First-principles data

compound  symmetry  case  theory  remark  result
LuSeCl  Pmmn  -  vdW-DF-C09  doubtful  orientationally averaged effective hole mass (harmonic average) 0.570 m0
SnGe5N8  F-43m  -  rev-vdW-DF2  -  enthalpy of formation -0.02 eV/atom
Na2CsAsO4  I-42m  -  DFT-HSE06  doubtful  orientationally averaged effective hole mass (harmonic average) 1.871 m0
SnSi5C2  Pmm2  shear strain of +5.4% between the [010] and [100] directions  GFN1-xTB (tight binding)  doubtful: it relaxed to a cell whose proportions differ from the given one's by over 8%  DOS within ~0.2 eV of E_F 0.406 states/eV per atom; elastic strain energy 14.50 meV/atom; σ_shear 5.744 GPa
HfIr6Sn  P4/mmm  -  mBEEF  -  DOS within ~0.2 eV of E_F 0.723 states/eV per atom
InPdAu2  I4/mmm  -  DFT-HSE06  -  compression modulus 132 GPa
AuPd2Te6  P-31m  biaxially strained by +2.4% in the (0001) plane  PET-OMAD-S (machine-learned potential)  -  atomic volume 24.7 Å³/atom
C4H8N10O8  P-1  biaxially strained by -1.6% in the (010) plane  DFT (LDA)  doubtful  conduction-band effective mass 4.61 m0
Ge3Si4C3  R3m  -  DFT-r2SCAN  -  atomic volume 15.0 Å³/atom
Ca3Se2S  Pm  -  DFT-PBEsol  -  orientationally averaged effective hole mass (harmonic average) 0.506 m0
PbGe3S2Te2  R-3m  -  MACE-MPA-0 (machine-learned potential)  -  elastic stiffness c44 27.74 GPa; ν_VRH 0.340; speed of sound (longitudinal, polycrystalline) 3.534 km/s; v_t (polycrystal) 1.741 km/s; Debye temperature derived from elastic moduli 198.1 K
Zn2MgBa  R3m  ε_[0001] = -2%, uniaxial  DFT-r2SCAN  -  a-axis lattice constant 4.516 Å; c lattice constant 18.41 Å; density 4.481 g/cm^3; avg. NN distance r_NN 2.862 Å; minimum first-shell distance around Zn 2.609 Å; first-shell Zn bond distance (max.) 2.792 Å